Simulation summary

[PBE+D3(BJ)] VSnSe4 [P-3m1]: calculated energy band gap = 0.00 eV